formula, symmetry, functional, electronic density of states near the Fermi level (within about 0.4 eV) [states/eV per atom]
TiHfS2Se2, P-3m1, r2SCAN+rVV10, 0.299
HgMg2O3, Cmcm, DFT (r2SCAN), 0.050